First-principles data

Calculations on the reaction Zn(C2H5)2(g) → ZnC2H5* + C2H5* (dissociative adsorption; ZnC2H5 goes to the As atom and C2H5 to the Ga atom) at a threefold atom at the trench's edge and the dimer atom that it bears (bare Ga and bare As) on adsorbate-free GaAs(001)-β2(2×4) (2.55 nm² slab cell) with r2SCAN+rVV10 (remark: this method missed its lab check on barriers; no saddle was found; the barrier from the intact adsorbed state is unknown) yield an activation energy from the start of the reaction path of 0.00 eV.
Calculations on C₂H₄* → CH₂CH* + H* on θ-CuAl₂(101) (Al/Cu-terminated) with rev-vdW-DF2 yield a carbon-hydrogen distance in the activated complex (bond being broken) of 1.80 Å, a magnitude of the imaginary vibrational wavenumber at the saddle point, slab kept rigid of 965 cm⁻¹, a net atomic Bader charges summed over the adsorbate in the transition state of -1.58 e and a ZPE correction to the forward barrier of -0.16 eV.
With DFT (r2SCAN), we obtain for an In atom (bonded to 5 O; 3.00 Å from the defect) at an O vacancy (charge +2; the missing O was bonded to 1 In, 1 Ga and 1 Zn; nearest metals Zn at 2.3 Å, In at 2.4 Å, Ga at 2.6 Å, In at 3.0 Å and In at 3.2 Å) in non-crystalline In–Ga–Zn oxide with [In]:[Ga]:[Zn] = 2:3:1 (remark: not checked against measurements; a learned potential made the glass; includes a lasting rearrangement of the glass; without the cell's charged background, about 0.2 eV higher per unit of positive charge; with the core hole its sign may differ) an initial-state ΔBE(In 1s) vs. the In mean in the defect-free film of 0.16 eV and an initial-state In 1s core-level binding energy shift relative to the same atom in the defect-free structure of 0.01 eV.
Calculations on a Zn atom (bonded to 4 O; 2.26 Å from the defect) at an O vacancy (charge +2; the missing O was bonded to 1 Ga and 3 Zn; nearest metals Ga at 1.8 Å, Zn at 2.2 Å, Zn at 2.3 Å, Zn at 2.3 Å and Zn at 3.1 Å) in non-crystalline Ga-Zn oxide of metal composition Ga:Zn = 1:2 with DFT (r2SCAN) (remark: such values missed their lab check; a learned potential made the glass) yield a nuclear quadrupole coupling constant C_Q of ⁶⁷Zn of 45.0 MHz and an EFG asymmetry parameter η of 0.23.
Calculations on an O atom (bonded to 2 Ga and 1 Zn; to 1 In, 1 Ga and 1 Zn without the defect; 2.60 Å from the defect) at interstitial H (charge -1; as H on metal; nearest metals Zn at 1.8 Å, In at 1.9 Å, Ga at 2.9 Å, Zn at 2.9 Å and In at 3.1 Å) in amorphous In-Ga-Zn oxide (In:Ga:Zn = 1:4:1) with DFT (r2SCAN) (remark: not checked against measurements; a learned potential made the glass; usually not the lowest form at this charge; without the cell's charged background, about 0.2 eV higher per unit of positive charge; with the core hole its sign may differ) yield an initial-state ΔBE(O 1s) vs. the O mean in the defect-free film of -0.71 eV and an initial-state O 1s core-level binding energy shift relative to the same atom in the defect-free structure of -0.32 eV.
With HSE06 on r2SCAN geometries, we obtain for an O atom (bonded to 3 In; 3.22 Å from the defect) at an O vacancy holding one H (charge -1; as H on metal; the missing O was bonded to 2 In, 1 Ga and 1 Zn; nearest metals Zn at 1.9 Å, In at 2.3 Å, In at 2.3 Å, Ga at 2.5 Å and In at 3.4 Å) in amorphous In-Ga-Zn oxide (In:Ga:Zn = 1:2:1) (remark: such values missed their lab check; a learned potential made the glass; it may ionize in a larger cell; metals trap two of the electrons, and in HSE06 such forms are almost never as stable as charge +1) a ¹⁷O QCC (C_Q) of 4.52 MHz.
Calculations on the reaction Ru(Me-amd)2(CO)2(g) + 17/3 O3(g) → Ru(s) + 6 CO2(g) + 4 HCN(g) + 7 H2O(g) (Me-amd: N,N'-dimethylacetamidinate) with RPBE//rev-vdW-DF2 (remark: this method missed its lab check, putting depositions too far uphill) yield an electronic energy of reaction of -38.85 eV, a ΔG_rxn (200 °C, each gas at 1 bar) of -46.11 eV, a ΔG_rxn (300 °C, each gas at 1 bar) of -47.57 eV and a ΔG_rxn (400 °C, each gas at 1 bar) of -49.02 eV.
Calculations on a C atom (bonded to 3 H and N; one of 2 alike) of intact adsorbed HNMe2 on hydroxylated m-ZrO₂(1̄11) at a bridging OH coverage of 4.5 nm⁻² (adsorption density 0.75 nm⁻²) with PBEsol ΔSCF on r2SCAN+rVV10 geometries (remark: not checked against measurements) yield a C 1s CLS referenced to C bonded to 3 H and N in free HNMe2 molecule of -0.84 eV.
With PBE0-D3(BJ)//ωB97X-D3(BJ), we obtain for the gas-phase dissociative electron attachment e⁻ + SiCl3(hfac) → SiCl2(hfac) + Cl⁻ (hfac: hexafluoroacetylacetonato) (remark: not checked against measurements) a thermochemical threshold Eth(0 K) of -1.21 eV.
Calculations on the reaction Sc(cyclo[C(CH2)CHCHCHCH])(MeCp)2* → Sc(MeCp)2* + cyclo[C(CH2)CHCHCHCH]* on Sc/Si-terminated ScSi(010) (axes c < a < b) with RPBE//rev-vdW-DF2 (remark: this method puts whole depositions too far uphill; an adsorbate's ring lies on the surface, and has nearly left its metal) yield a ΔrE for separately adsorbed species of -0.56 eV.
Calculations on Mo_2 cluster on 1L-MoTe₂ (lowest-energy isomer identified, without surface reaction) with r2SCAN+rVV10 (remark: this method missed its lab check; the cluster lies on the sheet's other side; rests on an intact structure that is metastable against reacting with the surface) yield a binding energy per atom relative to free atoms (positive = bound) of 2.14 eV.
Calculations on the gas-phase insertion TaBr5 + GeH2 → Ta(GeH2Br)Br4 with r2SCAN-D4//ωB97X-D3(BJ) (remark: the same calculation in ωB97M-V missed its lab check on transition metals' reaction enthalpies; the bond is only partly broken in the product) yield a heat of reaction ΔH at 298 K of -166.9 kJ mol⁻¹.